Formula	Space group	Case	Functional	Remark	Result
hexafluoroacetylacetone (enol) adsorbed on bare Cu2O(111)	-	molecularly adsorbed at 0.81 per nm²	r2SCAN+rVV10	at best metastable, as a reacted form is lower in r2SCAN+rVV10	minimum C-Cu distance between adsorbate C and surface Cu 1.99 Å; minimum C-O distance between adsorbate C and surface O 1.49 Å
the gas-phase reaction [TaEt5]2 → 2 TaEt5	-	-	r2SCAN-D4//PBE0-D3(BJ)	not checked against measurements; the dimer is a loose pair	ΔH_diss(298 K) 6.5 kJ/mol
isolated slab with 6 metal-atom layers built from bulk P21/c ZrO₂ in the (100) orientation	-	uncapped, biaxial strain: +3%	r2SCAN+rVV10	not checked against measurements; the k-mesh can miss a band edge	electron affinity from the bulk CBM, averaged over both surfaces 3.81 eV
Al3Ta	I4/mmm	interstitial C, D022 structure	RPBE + defect scattering theory	not checked against measurements; only the initial slope, as a whole at.% may add far less; may not be converged with the cell's size; spin-orbit coupling would change it	average residual resistivity per at.% over crystal directions, dilute limit 73.1 μΩ cm per at.%
Si(111), with one H on each top Si atom	-	etch step (*Si)2SiF2 → the surface without it + SiF2(g) (SiF2 leaving; once the site has reacted with 1 HF), 1.15 nm² cell	rev-vdW-DF2//r2SCAN+rVV10	r2SCAN+rVV10 missed its lab check on desorption	ΔE_rxn including desorption of the products 2.65 eV
CH₃NHC adsorbed on δ-Ni₂Si(100) (b < a < c setting) with Ni termination	-	-	optB88-vdW//rev-vdW-DF2	the same calculation in rev-vdW-DF2 missed its lab check	formation energy E_f with respect to gaseous CH₄, NH₃ and H₂ 2.48 eV
fragmentation of a free FeI molecule into the Fe⁻ anion and atomic iodine upon electron capture	-	-	B2GP-PLYP-D3(BJ)//ωB97X-D3(BJ)	not checked against measurements; includes a large, rough spin-orbit shift; a ground state's spin is unsure	0 K thermochemical threshold energy 2.05 eV
the reaction SiCl2I2* → SiCl2I* + I* on Si-terminated MnP-type RhSi(011) (axes b < a < c)	-	-	rev-vdW-DF2	-	Si-I bond length in the transition state (breaking bond) 2.72 Å; imaginary frequency of the transition state (magnitude, rigid slab) 36 cm-1; q_ads(TS), net Bader charge -0.19 e; zero-point energy correction to the forward activation energy -0.02 eV
β-Si₃N₄(0001) (6.0 NH₂/nm², 6.0 NH/nm²)	-	surface N atom (bonded to 2 H and Si, and to Si of the adsorbate; donating an H bond to N; level with the adsorbate-free surface's top heavy atom) beside intact adsorbed SiCl4, θ = 0.67 nm⁻²	HSE06 ΔSCF on r2SCAN+rVV10 geometries	its lab check passed, but had no case like this	binding energy Eb of the nitrogen 1s level with respect to the vacuum level of the surface without adsorbates (calibrated to one measured line) 403.46 eV; N 1s chemical shift referenced to the substrate's own N 1s line 3.02 eV
defective α-AlF₃(011̄2) surface with one AlF₃ added as an ad-unit	-	reaction AlH2* + F* → AlH2F(g) at the added Al atom (originally bonded to 5 F), 1.92 nm² slab cell	rev-vdW-DF2//r2SCAN+rVV10	not checked against measurements; a state may be metastable	energy to desorb the etch product 2.40 eV
Tc–La pair (neutral atoms, isolated)	-	energies in the center-of-mass system, collision at zero impact parameter, lowest state found	scalar-relativistic Hartree-Fock	not checked against measurements	r_min(E = 3000 eV) 0.517 Å
Zn–Zr pair (neutral atoms, isolated)	-	most stable electronic state found within the spin-unrestricted approach	scalar-relativistic r2SCAN	-	number of unpaired electrons (nα − nβ) at r = 0.7 Å 4; number of unpaired electrons (nα − nβ) at r = 0.8 Å 4; number of unpaired electrons (nα − nβ) at r = 0.9 Å 4; number of unpaired electrons (nα − nβ) at r = 1 Å 4; number of unpaired electrons (nα − nβ) at r = 1.1 Å 4; number of unpaired electrons (nα − nβ) at r = 1.2 Å 4